Calculated properties

Compound, Symmetry, System, Method, Remark, Result
In2ZnSnN4 (indium zinc tin nitride), "Pm, #6", -, SCAN+rVV10, -, average volume per atom 14 Å³/atom
Al3NP2, "P3m1, #156", ε_biax = -1% in the (0001) plane, PET-OMat-S+D3(BJ) (machine-learned potential), -, average volume per atom 16 Å³/atom
IrPd3Al4 intermetallic, "P4/mmm, #123", -, DFT (PBEsol), -, intrinsic resistivity at 300 K 12 uOhm cm
ZrVW4 intermetallic, "F-43m, #216", -, DFT-LDA, -, electronic DOS in a window of about ±0.2 eV centered on the Fermi energy 0.681 states/eV per atom
Bi2OSe2, C2/m, -, HISS, -, calculated E_g 1.7 eV
AlBAsSb, "Pmm2, #25", -, DFT (PBEsol), -, compression modulus 80 GPa
Mg2AgAlS4 (magnesium silver aluminum sulfide), "I-42m, #121", -, DFT (PBEsol), -, C33 76.42 GPa; C44 26.80 GPa; Poisson's ratio (Voigt–Reuss–Hill average) 0.363; v_L (polycrystal) 5.499 km/s; transverse acoustic velocity v_T in polycrystalline form 2.550 km/s; Debye temperature from elastic wave velocities 306.9 K
SrRu2S4O2, "C2, #5", ε_biax = +2% in the (001) plane, r2SCAN meta-GGA, without LO-TO splitting, ω_max(Γ) 519 1/cm
RuIrNiAl3 intermetallic, "P3m1, #156", -, optPBE-vdW, -, electronic DOS in a window of about ±0.2 eV centered on the Fermi energy 0.477 states/eV per atom
VHfS3Se, "P3m1, #156", -, r2SCAN+D3(BJ), -, formation energy per atom -1.4 eV/atom
silver hexafluorotitanate, "P-31m, #162", -, r2SCAN meta-GGA, -, directional harmonic mean hole mass ⟨1/m_h*⟩⁻¹ 5.653 m_0
K, Im-3m, "+2% biaxial strain in the (001) plane, other dimensions held", r2SCAN meta-GGA, -, "in-plane ρλ product 23.51 10⁻¹⁶ Ω m²; ρλ figure of merit for c-axis transport 23.62 10⁻¹⁶ Ω m²; strain-induced change in total energy 1.432 meV per atom; average in-plane normal stress (+ tensile, − compressive) 0.137 GPa"